Compound & Functional & Interface spacing [Å] \\
\hline
Mo(110)/BaWO₄(001) interface & r²SCAN+rVV10 & 1.47 \\
Pt(111) on InTaO4(−111) (wolframite structure) & r²SCAN+rVV10 & 1.83 \\
Nb(110)/LaAlO₃(112̄0) interface & r²SCAN+rVV10 & 1.62 \\
Cd(0001) on HfGeO4(001) (scheelite structure) & r²SCAN+rVV10 & 2.81 \\
Sn(100)/SrF₂(110) interface & r²SCAN+rVV10 & 2.50 \\
Co(0001)/corundum-type Ga₂O₃(011̄2) interface & r²SCAN+rVV10 & 1.88 \\
Rh(111) on SrMoO4(001) (scheelite structure) & r²SCAN+rVV10 & 2.02 \\
Pd(111)/polar orthorhombic hafnia-type HfO₂(110) interface & r²SCAN+rVV10 & 2.08 \\
Re(0001)/LaAlO₃(112̄0) interface & r²SCAN+rVV10 & 1.78 \\
Au(111)/MgGa₂O₄(001) interface & r²SCAN+rVV10 & 2.61 \\
W(110)/Sr-terminated SrHfO₃(010) interface & r²SCAN+rVV10 & 2.37 \\
Ta(110) on LaScO3(100) (orthorhombic perovskite structure) & r²SCAN+rVV10 & 1.41 \\
Ru(0001)/baddeleyite-type ZrO₂(1̄11) interface & r²SCAN+rVV10 & 1.85 \\
Cu(001)/YAlO₃(100) interface & r²SCAN+rVV10 & 1.89 \\
Au(111)/Ca-terminated CaSnO₃(010) interface & r²SCAN+rVV10 & 2.63 \\
V(110)/YF₃(010) interface & r²SCAN+rVV10 & 2.14 \\
Ag(001)/AlF₃(011̄2) interface & r²SCAN+rVV10 & 2.12 \\
Co(0001)/baddeleyite-type ZrO₂(1̄11) interface & r²SCAN+rVV10 & 1.45 \\
TiN(001) on TiO2(001) (anatase structure) & r²SCAN+rVV10 & 1.86 \\
Sb(0001)/LiTaO₃(112̄0) interface & r²SCAN+rVV10 & 2.49 \\
CuAu(101)/KBr(001) interface & r²SCAN+rVV10 & 2.90 \\
Ga(010) on YF3(010) (β-YF3 structure) & r²SCAN+rVV10 & 3.02 \\
Bi(0001)/PbWO₄(001) interface & r²SCAN+rVV10 & 2.65 \\
Ir(111)/corundum-type Al₂O₃(0001) interface & r²SCAN+rVV10 & 2.35 \\